Simulation summary

Formula, Space group, Case, Functional, Remark, Result
zirconium titanium tungsten silicide Zr3TiWSi3, P-6c2, -, LDA, -, mean density of states in a window of roughly ±0.4 eV centred on EF 0.623 states/eV per atom
Mn-Fe-Pt-Ni compound Mn2FePt2Ni7, Cmmm, "neutral Pt vacancy, 24-atom cell", HSE06, "doubtful: the cells may be in different spin or electronic states, so their differences needn't come from the stated change", mean density of states in a window of roughly ±0.4 eV centred on EF 0.282 states/eV per atom; spin polarization near EF -21.58 %; net spin magnetization integrated over the cell 35.28 μB
Mg-Ta-Rh compound MgTaRh2, P4/mmm, -, AM05, -, mean density of states in a window of roughly ±0.4 eV centred on EF 0.724 states/eV per atom
Fe3Co3PdNi9, Pm, "neutral Fe-on-Ni antisite (site 6 of 9), 32-atom cell", HSE06, -, mean density of states in a window of roughly ±0.4 eV centred on EF 0.285 states/eV per atom; spin polarization near EF -31.56 %; net spin magnetization integrated over the cell 47.4 μB; max. atomic spin moment ms 3.398 μB
Fe-Cu-Al-In compound Fe2Cu4AlIn7, C2, -, r2SCAN, -, "mean density of states in a window of roughly ±0.4 eV centred on EF 0.314 states/eV per atom; spin polarization near EF -21.03 %; max. atomic spin moment ms 2.183 μB; E_mix (ref. FeCu2Al4 and FeCu2In4, both I4/mmm) 14.14 meV atom⁻¹"
Hf4SiN3, P63/mmc, "neutral interstitial He, 64-atom cell", OFR2, -, mean density of states in a window of roughly ±0.4 eV centred on EF 0.352 states/eV per atom
chromium tin selenide CrSn4Se8, R-3m, "neutral Sn vacancy (site 1 of 2), 26-atom cell", r2SCAN, -, mean density of states in a window of roughly ±0.4 eV centred on EF 0.132 states/eV per atom; spin polarization near EF 8.16 %; net spin magnetization integrated over the cell 5.996 μB; max. atomic spin moment ms 3.011 μB
Fe-Ni-Pt-Cu compound Fe4Ni3Pt3Cu2, I4/mmm, -, r2SCAN, -, mean density of states in a window of roughly ±0.4 eV centred on EF 0.620 states/eV per atom; spin polarization near EF -49.77 %; max. atomic spin moment ms 3.034 μB